* trigonal Zn6S5Se (space group P3m1), neutral S vacancy defect (site 2 of 5), 36-atom host supercell: HSE06@PBE calculated largest spacing between adjacent energy levels near the Fermi level 2.517 eV, calculated energy separation between the highest filled and lowest empty states 2.517 eV
* GaP: HSE06@PBE (remark: doubtful: the k-points may have missed a band edge, or a crossing of bands) calculated largest spacing between adjacent energy levels near the Fermi level 2.283 eV, calculated energy separation between the highest filled and lowest empty states 2.283 eV [experiment: band gap = 2.35 eV (zincblende, 0 K)]
* monoclinic In2GaN3 (space group Cm), Ga-site Pb (site 2 of 2), 25% Pb doping: mBJ calculated largest spacing between adjacent energy levels near the Fermi level 0.687 eV, calculated energy separation between the highest filled and lowest empty states 0.000 eV
* MgO, O-site F, 12.5% F doping: r²SCAN calculated largest spacing between adjacent energy levels near the Fermi level 4.592 eV, calculated energy separation between the highest filled and lowest empty states 0.000 eV [experiment: undoped MgO (magnesia, Fm-3m): band gap = 7.8 eV]